Computed values

Calculations on BeCu2SnSeS3 (P1) (at 5 GPa) with PET-MAD-S 1.6 (machine-learned potential) yield a volume of 18 Å^3/atom. With r2SCAN, we obtain for SrCaCdS3 (C2/c) a hole effective mass m_h* harmonically averaged over directions of 0.824 m₀, a G_H of 32.28 GPa, an isotropic Young's modulus in the Voigt–Reuss–Hill (VRH) scheme of 82.46 GPa, a Hill-averaged Poisson ratio of 0.277 and a longitudinal acoustic velocity (polycrystalline average) of 5.158 km/s. Calculations on Zr4S2Se5Te (P3m1) (on the lattice of Sn4S2Se5Te) with HSE06 yield a computed band-gap energy of 0.0 eV. Calculations on RbRhO2 (R-3m) with LAK yield a ΔE_f of -1.4 eV per atom.